Computed values

Y3IrRhPtZn3 in P3 was studied in HISS, where its density of states within about 0.4 eV of the Fermi energy equals 0.441 states/eV per atom.

Hf5Zn3 in P4/mmm was studied in DFT-HSE06 (remark: doubtful: it includes the strain energy of another functional's geometry), where its ΔEf equals -0.2 eV/atom.

Au_{Sn}^× in U3Au3Sn4 in I-43d, No. 220 (40-atom supercell) was studied in DFT-PBEsol (remark: not the ground state), where its average outward displacement of the defect's nearest neighbors equals 0.003 Å and its maximum host-atom displacement equals 0.029 Å.

A (110) film of RbScO2 (about 10 Å thick (on the ordered crystal's own axes)) was studied in HISS, where its theoretical VBM–CBM gap equals 4.6 eV.